Computed values

Within DFT-r2SCAN, an O atom (bonded to 3 In and 1 Zn; 3.29 Å from the defect) at an O vacancy holding one H (charge +1; as H on metal; the missing O was bonded to 3 In and 1 Ga; nearest metals Ga at 1.7 Å, In at 2.3 Å, In at 2.6 Å, In at 2.7 Å and In at 3.3 Å) in amorphous phase of In-Ga-Zn-O with 3:1:1 cation stoichiometry (remark: such values missed their lab check; a learned potential made the glass; the sign means little, as η is near 1) is found to have a quadrupole coupling C_Q of ¹⁷O of -2.73 MHz and a field-gradient asymmetry η of 0.97. Within optB88-vdW//r²SCAN+rVV10, (cyclopentadienyl)tris(dimethylamido)hafnium adsorbed on a full inhibitor layer of butylphosphonic acid (bound by BuPO3H2 + OH* → PC4H10O3* + H2O; 3.3 per nm²), less one molecule per cell, on non-crystalline HfO$_2$ with 6.7 surface OH groups per square nanometer (1.19 nm² supercell) (remark: not checked against measurements; one patch of a glass that a learned potential made) is found to have a molecular adsorption energy (negative if bound) of -1.50 eV. The P interstitial in HZO (HfZrO$_4$) (Cmmm) was studied in DD-RSH-CAM (remark: a lower state may be missing; a charge may not be stable; this method missed its lab check), where its transition level above valence band (-3/-4) equals 5.65 eV, its transition level below conduction band (-3/-4) equals 0.80 eV, its transition level above valence band (-4/-5) equals 5.68 eV and its transition level below conduction band (-4/-5) equals 0.77 eV. Within ωB97M-V//ωB97X-D3(BJ), the gas-phase ion-pair dissociation e⁻ + CFI$_2$ → CI$_2$⁺ + F⁻ + e⁻ (remark: not checked against measurements) is found to have a thermochemical threshold energy at 0 K of 9.23 eV. H interstitial in an amorphous In-Ga mixed oxide (In:Ga = 1:2 by moles of metal) (model 4 (180 atoms/cell)) was studied in HSE06 (relaxed in HSE06) (remark: a learned potential made the glass; the activation energy is too high, to judge by measurements), where its long-range migration barrier from the deepest site (charge +1) equals 1.57 eV. Within r²SCAN+rVV10, a rutile-type TiO$_2$–SiO$_2$ superlattice with (001) interfaces (1 and 1 cation planes in turn, stress-free, space group Cmmm) (remark: not checked against measurements) is found to have a share of O in the valence band edge of 0.99, a share of Ti in the conduction band edge of 0.83, a share of O in the conduction band edge of 0.10 and a share of Si in the conduction band edge of 0.06. the reaction CH2C(C)CH2* → CH2C(C)CH* + H* on Ru(10-11) was studied in rev-vdW-DF2 (remark: this method missed its lab check), where its activation barrier from the adsorbed reactant equals 0.55 eV. Within DFT-r2SCAN, H interstitial in an amorphous In-Ga mixed oxide (In:Ga = 2:1 by moles of metal) (H attached to both Ga (1.72 Å) and In (1.90 Å), 2.52 Å from the closest O, charge state q = -1) (remark: a learned potential made the glass; this method's wavenumbers just missed their lab check) is found to have a highest harmonic wavenumber of H of 1577 cm-1 and a Bader charge of H of -0.46 e. Within PBEsol on HSE06 geometries, a C-vacancy complex in diamond cubic silicon (Fd$\bar{3}$m) (charge -1, spin 1/2, about Cs symmetry, nucleus: Si with 3 Si at 2.33 to 2.34 Å, with the most spin) is found to have a net spin on the atom (in its Voronoi cell) of 0.403 electrons. The reaction Cl* + H* → HCl(g) (recombinative desorption) at neighbouring atoms of two dimers in one row (Si-Cl and Si-H) on otherwise pristine Si(001)-2×1 surface except for one Sb atom located just underneath the site (2.36 nm² surface cell) was studied in RPBE//r²SCAN+rVV10 (remark: r2SCAN+rVV10 missed its lab check on barriers; the saddle may be that of another motion), where its activation barrier equals 2.27 eV, its reverse barrier (from the adsorbed products) equals 0.02 eV and its overall barrier (largest rise from any state to a later one, desorption included) equals 2.29 eV. Within LC-ωPBE-D3(BJ)/SMD//B3LYP-D4 with no outer waters and a literature proton hydration energy, the aqueous equilibrium [BF2(OH)(H2O)] ⇌ [BF2(OH)2]⁻ + H⁺ (remark: the same calculation in ωB97M-V/SMD missed its lab check; the method's mean absolute error on like measurements is 4.1 log units) is found to have a pKa at 25 °C of 0.0. Within DFT-r2SCAN, a Zn atom (bonded to 5 O; 3.77 Å from the defect) at interstitial H (charge -1; as a hydroxyl; nearest metals In at 2.5 Å, In at 2.7 Å, Ga at 2.8 Å, In at 2.8 Å and In at 2.9 Å) in amorphous phase of In-Ga-Zn-O with 2:2:1 cation stoichiometry (remark: not checked against measurements; a learned potential made the glass; metals trap two of the electrons, and in HSE06 such forms are almost never as stable as charge +1; without the cell's charged background, about 0.2 eV higher per unit of positive charge; with the core hole its sign may differ) is found to have an initial-state Zn 1s binding-energy shift (relative to its element's mean in the defect-free film) of -0.17 eV and an initial-state Zn 1s binding-energy shift (relative to the same atom without the defect) of 0.20 eV. Within LDA + Kubo-Greenwood on PBEsol geometries, randomly placed Mo vacancies in Al5Mo (R-3c) (6.2 per 100 lattice sites, or 38% of the Mo sites, atoms at rest, averaged over directions) (remark: not checked against measurements) is found to have a residual resistivity of 142 μΩ cm and a residual resistivity per defect concentration of 23 μΩ cm per % of sites. Al(CH3CH(CH2)CH3)2(Me-amd) adsorbed on Al-terminated θ-CuAl2(001) (Me-amd: N,N'-dimethylacetamidinate) was studied in optB88-vdW//rev-vdW-DF2 (remark: the same calculation in rev-vdW-DF2 missed its lab check), where its adsorption energy (negative if bound) equals -2.11 eV and its formation energy (against Al(s), CH4(g), NH3(g) and H2(g)) equals 5.98 eV. Within binary-encounter-Bethe (BEB) theory on Hartree-Fock orbitals with an ωB97M-V threshold, gaseous BH(OMe)2 (name: dimethoxyborane) (remark: not checked against measurements) is found to have a total electron-impact ionization cross section at 12 eV of 0.105 Å², a total electron-impact ionization cross section at 15 eV of 0.674 Å², a total electron-impact ionization cross section at 20 eV of 2.48 Å², a total electron-impact ionization cross section at 30 eV of 5.87 Å², a total electron-impact ionization cross section at 50 eV of 9.08 Å² and a total electron-impact ionization cross section at 70 eV of 10.1 Å². Within r²SCAN+rVV10, wurtzite Al$_{0.75}$Sc$_{0.25}$N with 8.33% B on the cation sublattice ((0001) film, -2% epitaxial strain, one Al$_{32}$Sc$_{12}$B$_4$N$_{48}$ SQS supercell) (remark: not checked against measurements) is found to have a static permittivity perpendicular to c (at fixed strain) of 9.75 and a static permittivity along c (at fixed strain) of 11.34.